gaseous CH3SO2 / ωB97M-V//ωB97X-D3(BJ) (remark: not checked against measurements) / adiabatic electron affinity E_ea: 2.46 eV
bulk tetragonal (P4mm) PbZr0.5Ti0.5O3, ordered alloy, stress-free / RPBE on r2SCAN+rVV10 geometries (remark: not checked against measurements) / computed VBM–CBM gap: 2.49 eV
a-InGaZnO4 cooled at a rate of 3 × 10¹² K/s, O atom (bonded to 2 In and 1 Zn; 4.00 Å from the defect) at an O vacancy (charge +2; the missing O was bonded to 3 Ga; nearest metals Ga at 1.7 Å, Ga at 2.1 Å, Ga at 2.7 Å, Ga at 2.7 Å and In at 3.3 Å) / HSE06 on r2SCAN geometries (remark: such values missed their lab check; a learned potential made the glass; includes a lasting rearrangement of the glass) / ¹⁷O quadrupolar coupling constant C_Q: 6.40 MHz
decomposition of surface-bound CH3NCH to surface-bound CH3N and CH on silicon-terminated Mo3Si(110) / harmonic transition-state theory on r2SCAN+rVV10//rev-vdW-DF2 (remark: the same calculation in rev-vdW-DF2 missed its lab check on barriers) / base-10 logarithm of the forward reaction rate constant in s⁻¹ at 200 °C: 3.8 / base-10 logarithm of the forward reaction rate constant in s⁻¹ at 300 °C: 5.5 / base-10 logarithm of the forward reaction rate constant in s⁻¹ at 400 °C: 6.7 / log10 of the backward rate constant in site⁻¹ s⁻¹ at 300 °C and unit coverages: 3.1
lone platinum atom on a free-standing one-layer 1T-PtS2 membrane with one missing S atom in the top face / rev-vdW-DF2 on r2SCAN+rVV10 geometries (remark: not checked against measurements) / out-of-plane diffusion barrier across the sheet from the top side, from the landing site: 3.64 eV / energy barrier for penetration through the sheet from below, measured from the landing site: 1.91 eV
gaseous CF3CH=CF2, name: 1,1,3,3,3-pentafluoropropene / binary-encounter-Bethe (BEB) theory on Hartree-Fock orbitals with an ωB97M-V threshold (remark: not checked against measurements) / electron-impact total ionization cross section (TICS) at 100 eV: 9.02 Å² / electron-impact total ionization cross section (TICS) at 200 eV: 8.40 Å² / electron-impact total ionization cross section (TICS) at 500 eV: 5.61 Å² / electron-impact total ionization cross section (TICS) at 1000 eV: 3.59 Å²
gas-phase dissociative ionization e⁻ + ZnMe(SMe) → ZnMe⁺ + SMe + 2 e⁻ / ωB97M-V//ωB97X-D3(BJ) (remark: not checked against measurements) / thermodynamic threshold energy at 0 K: 10.64 eV
a 5-atom Mo cluster on α-cristobalite SiO2(101) with 4.9 NH2 per nm², unreacted with the surface / r2SCAN+rVV10 (remark: this method missed its lab check; may include a change of the surface itself; rests on an intact structure that is metastable against reacting with the surface; the surface is metastable, as it has a lower form) / energy of the heaped or upright form less the flat-lying form: -1.75 eV